Computed values

ZrSnTe3 (zirconium tin telluride) (#62) by phonons at Γ and the response to a field (r2SCAN+rVV10) => low-frequency dielectric constant used as input to AMSET 29.0, effective polar optical phonon energy 14 meV